DFT results

According to DFT (PBEsol), Tb2GeSi in Amm2 has a density ρ of 8.01 g/cm³, a signed distance to the hull of all other phases (positive above) of 7 meV atom⁻¹ and a total density of states (TDOS) at E_F of 0.51 per eV per atom.

At the DFT (r2SCAN) level, rhombohedral manganese cobalt gallium germanide Mn6Co6Ga3Ge in R-3m (remark: the magnetic order is undecided) shows a net magnetization of 0.75 μB/atom.

At the r2SCAN+U level, triclinic CuZn2As2O8 in P-1 shows a density ρ of 5.03 g/cm³ and a signed distance to the hull of all other phases (positive above) of -16 meV atom⁻¹. In the lab, it shows a density of 5.1 g/cm³ (stranskiite, single crystal, from X-ray cell).

At the hybrid DFT (HSE06) level, Ca3Al2P4 in C2/c shows a computed minimum direct band gap of 1.93 eV.

At the r2SCAN+rVV10 level, monoclinic In2AgAsTe2 in Cc shows a formation energy from the elements of -0.31 eV per atom.

According to hybrid DFT (HSE06), Ag2ZnSnS4 in I-42m has a high-frequency dielectric constant of 5.93, a frequency of the lowest-lying optic mode at the zone centre of 50 cm⁻¹ and a frequency of the highest optical mode at the Γ point (LO–TO splitting included) of 363 cm⁻¹.

According to hybrid DFT (HSE06), tetragonal copper magnesium indium sulfide CuMg2InS4 in I-42m has a net magnetization of 0.00 μB/atom.

According to hybrid DFT (HSE06), monoclinic BeLi2SiO4 in Pc (remark: without LO-TO splitting) has a maximum zone-center phonon frequency (no LO-TO splitting) of 990 cm⁻¹.

According to DFT (r2SCAN), orthorhombic lanthanum erbium silicide LaEr2Si4 in Immm has a shear modulus of elasticity of 65 GPa and a modulus of elasticity of 158 GPa.

At the r2SCAN+rVV10 level, trigonal SnK2As2S6 in P-3 shows a density ρ of 3.23 g/cm³, a signed distance to the hull of all other phases (positive above) of -30 meV atom⁻¹ and an atomization energy per atom of 3.45 eV per atom. When SnK2As2S6 (phase not stated) is measured, the density is 3.18 g/cm³ (calculated from X-ray cell).

At the DFT (r2SCAN) level, orthorhombic nickel boride Ni3B in Pnma shows a density ρ of 8.48 g/cm³, a signed distance to the hull of all other phases (positive above) of -13 meV atom⁻¹, an atomization energy per atom of 5.28 eV per atom and a total density of states (TDOS) at E_F of 0.65 per eV per atom. Experimentally, it has a density of 8.17 g/cm³ (298 K).

At the DFT (r2SCAN) level, Ti6Ni7Al16 in Fm-3m shows a bulk modulus B of 144 GPa.

At the DFT (r2SCAN) level, Ta2Nb2AuC3 in P63/mmc shows a ratio of the second-largest to the largest principal plasma energy of 1, a planar-surface α_s of 40 %, a visible light transmission (VLT) at 10 nm film thickness of 20 %, a −Re(ε)/Im(ε) at a wavelength of 633 nm of 0.12, a R at 633 nm of 61 % and a difference in %R between polarizations (λ = 633 nm) of 10 points.

At the DFT (PBEsol) level, TmRu2 in P63/mmc shows an ω_ln of 14.3 meV, a clean-limit London penetration depth of 65 nm, a clean-limit coherence length of 37 nm, a Fermi-surface variation of the superconducting energy gap Δ of 61 % and a twice the first moment of the Eliashberg function α²F(ω) of 214 meV².

At the DFT (r2SCAN) level, the (001) surface plane of tetragonal intermetallic LaHf2Ir2 in I4/mmm shows a γ_surf of 1.42 J/m^2.

According to a photodiode's simulation (drift-diffusion, with HSE06's gap and AMSET on r2SCAN's bands), orthorhombic lithium bismuth oxide Li3BiO4 in Pmn2_1 has a photodiode f_3dB of 2.46 GHz, a η × f_3dB of 2.46 GHz, a photocurrent density at saturation of 96.8 A/cm² and a QE at 248 nm of 100 %.